Computed values

We ran PBEsol on Zr3VC4 [Pm-3m] and found that its theoretical density is 6.560 g cm⁻³, its average nearest-neighbor distance ⟨dNN⟩ is 2.276 Å, its unit-cell edge length a is 4.552 Å and its average of the 6 shortest interatomic distances from the Zr site is 2.276 Å.